mBEEF gives FrLi2P in Pmmn a mean atomic volume of 25.7 Å³/atom. HSE12s gives the (110) surface of Pd5Zn4Al in P4/mmm (4.4 Å film) a computed VBM–CBM gap of 0.00 eV. DFT (r2SCAN) predicts that a neutral Si-on-B antisite in T2-Ta5B2Si in I4/mcm (32-atom cell) has an average DOS within approximately ±0.4 eV of the Fermi level of 0.278 states/eV per atom. SevenNet-0 (machine-learned potential) gives Co8Si in I4/mmm (remark: without LO-TO splitting) a maximum zone-center phonon frequency (no LO-TO splitting) of 258 cm^-1. DFT (LDA) predicts that Cu2SnTe3 in Cm has a computed VBM–CBM gap of 0.00 eV. hybrid DFT (HSE06) gives Rb2LiAsO4 in P21 a computed largest eigenvalue gap in the neighborhood of the Fermi level of 5.609 eV and a computed gap between the highest occupied and lowest unoccupied levels of 5.609 eV. DFT (r2SCAN) gives a (110)-oriented Sr2Rh3Sb4 surface in Fmmm (10.3 Å thin film) a mean NN distance of 2.709 angstrom, a film thickness (nucleus to nucleus) of 10.33 angstrom and a minimum atomic pair distance r_min of 2.516 angstrom. SevenNet-0 (machine-learned potential) gives Zr4ZnCdO in P-1 (remark: doubtful: it relaxed to a cell whose proportions differ from the given one's by over 8%) a GH of 34.67 GPa, an aggregate Young's modulus Y (VRH) of 89.82 GPa, a highest Γ-point phonon frequency of the simulation cell of 341.7 cm^-1, an energy relative to the composition-weighted average of Zr4Zn2O and Zr4Cd2O in their C2/m forms of 15.43 meV atom⁻¹, a polycrystalline Poisson's ratio ν (Hill average) of 0.295 and a longitudinal wave velocity of the polycrystalline aggregate of 4.140 km/s. PET-OMat-S (machine-learned potential) gives Sn_{Ta} in tantalum disulfide (TaS2) in R-3m (1 in every 8 substituted) (remark: doubtful: it includes the strain energy of another functional's geometry) a substitutional energy of 3.00 eV. DFT (r2SCAN) predicts that InGaZnO4 in R3m has an a-axis length of 3.320 angstrom and a unit-cell parameter c of 25.81 angstrom. hybrid DFT (HSE06) gives a (11-20)-oriented CaY3 surface in P-6m2 (5.4 Å thin film) (remark: doubtful: it includes the strain energy of another functional's geometry) a surface energy γ of 0.86 J m-2. hybrid DFT (HSE06) predicts that TiVMo2Pd2 in Imma has a heat of formation of -0.36 eV atom⁻¹. MACE-MPA-0 (machine-learned potential) gives Ir2Rh3Co5 in P3m1 a GH of 120.0 GPa, an aggregate Young's modulus Y (VRH) of 312.1 GPa, an elastic stiffness constant C11 of 480.7 GPa, an elastic stiffness constant C12 of 196.3 GPa, an elastic stiffness constant C13 of 149.6 GPa and an elastic stiffness constant C33 of 407.7 GPa. r²SCAN+SOC predicts that a (100)-oriented Cd2Zn3S2Se3 surface in Imm2 (6.0 Å thin film) (remark: doubtful: it includes the strain energy of another functional's geometry) has a surface energy γ of 0.45 J m-2. hybrid DFT (HSE06) gives Au substituting for Cd in Cd2GeAs4 in Pnma (1 in 8) a computed largest eigenvalue gap in the neighborhood of the Fermi level of 0.353 eV and a computed gap between the highest occupied and lowest unoccupied levels of 0.000 eV. r²SCAN-L gives Mo_{Cr} (site 2 of 4) in Ta3Cr8Ga in P3m1 (1 in every 24 substituted) (remark: doubtful: it includes the strain energy of another functional's geometry) a substitutional energy of 0.35 eV. DFT-PBEsol predicts that a (100)-oriented BaCaSi surface in Pnma (4.2 Å thin film) has an E_vac − E_VBM of 2.34 eV. HISS predicts that a (100)-oriented Ti2Ni2Sn surface in P42/mnm (6.7 Å thin film) (remark: doubtful: it includes the strain energy of another functional's geometry) has a surface energy γ of 2.14 J m-2. DFT (r2SCAN) predicts that the (100) surface of Ag2CuSbTe4 in I-42m (12.4 Å film) has a surface energy γ of 0.37 J m-2. RPA@r²SCAN predicts that InGe in P4/mmm has an enthalpy of mixing ΔH_mix with respect to pure I4/mmm indium and I4/mmm germanium of 29.68 meV atom⁻¹. hybrid DFT (HSE06) predicts that the (100) surface of K2CdGeSe4 in I-42m (4.0 Å film) has a computed VBM–CBM gap of 2.94 eV. HSE06+D3(BJ) gives As substituting for Se (site 6 of 6) in Hf4SSe6Te in P3m1 (1 in 24) (remark: doubtful: it includes the strain energy of another functional's geometry) a substitutional energy of 2.18 eV. LAK gives a (100)-oriented Al2MoO6 surface in P42/mnm (9.0 Å thin film) an E_vac − E_CBM of 6.57 eV. HISS predicts that a (10-10)-oriented YPt2Sn surface in P63/mmc (3.9 Å thin film) (remark: doubtful: it includes the strain energy of another functional's geometry) has a surface energy γ of 1.91 J m-2. DFT (LDA) gives BaSiTe3 in P-1 (remark: doubtful: it includes the strain energy of another functional's geometry) a heat of formation of -0.70 eV atom⁻¹. hybrid DFT (HSE06) gives neutral Ca_{Pd} (site 2 of 2) in Ca5Pd2Ge in Fmmm (32-atom supercell, referenced to the pure elements) (remark: doubtful: it includes the strain energy of another functional's geometry) an energy of formation of 3.87 eV. DFT-PBEsol predicts that Hf4Ga2S in P-1 has a computed VBM–CBM gap of 0.00 eV. hybrid DFT (HSE06) predicts that Mg substituting for Bi (site 1 of 2) in MnBi2GeS6 in R3 (1 in 6) (remark: not the ground state; doubtful: the moment doesn't fit the electron count, so bands are partly filled on this k-mesh) has a computed gap between the highest occupied and lowest unoccupied levels of 0.000 eV, a total spin moment ms of the cell of 11 μ_B and a max. atomic spin moment ms of 4.363 μ_B. MS0 predicts that neutral Mo_{Ta} in a sheet of TaMoSe4 (36-atom supercell, referenced to the pure elements) (remark: doubtful: it includes the strain energy of another functional's geometry) has an energy of formation of 0.40 eV. DFT-PBEsol predicts that a (100)-oriented Tl2HSBr surface in P21/m (12.0 Å thin film) has a surface energy γ of 0.10 J m-2. MS0 predicts that the (100) surface of Cs2NiH4 in I4/mmm (9.1 Å film) has an E_vac − E_VBM of 2.87 eV. optB88-vdW gives a two-dimensional (2D) nanosheet of Lu2SnCl2 in P-3m1 (1 monolayer) an average DOS within approximately ±0.2 eV of the Fermi level of 0.262 states/eV per atom.